DFT results

According to r²SCAN+rVV10, a bilayer of GaSe-type GaInSe2 (Se-Ga-In-Se from the bottom) on SnSe2 in AbC AbbA stacking (sites lettered from the bottom, anions in capitals, strained to a common lattice) (remark: not checked against measurements) has a calculated band gap of 0.73 eV. At the LAK on r²SCAN geometries level, a Zn atom (bonded to 4 O at 1.94 to 2.06 Å) in amorphous Ga-Zn oxide (Ga:Zn = 1:2) (defect-free, quenched sample 3) (remark: such values missed their lab check; a learned potential made the glass) shows a ⁶⁷Zn quadrupole coupling C_Q (eQV_zz/h) of 18.4 MHz. According to rev-vdW-DF2, an ordered monolayer of the phosphonic acid C18H39O3P (R-PO(OH)2 → RPO3H* + ½ H2, R = octadecyl) on unfunctionalized ZrN(100) (3.18 molecules per square nanometre, with 1 in the computational cell) (remark: not checked against measurements) has a SAM formation energy per molecule vs the unfunctionalized surface and gas-phase precursor (negative if exothermic) of -5.24 eV, an areal reaction energy ΔE/A (uncoated surface and gas as reference, ΔE < 0 favorable) of -16.7 eV/nm² and a Φ$_{bare}$ of 2.73 eV. According to DFT-HSE06, a Si vacancy with added H near the interface of HfO2 on Si(001) (3.1 Å into the Si from interface 1, the upper (001) face of Si against HfO2) (remark: one site in one model) has a net spin moment of the cell at charge -1 of 0.00 μ_B, a d$_{min}$ of the H atom (bond to Si, q = -1) of 1.495 Å and an atomic charge of H in the intrinsic atomic orbital basis, charge state -1 of -0.07 e.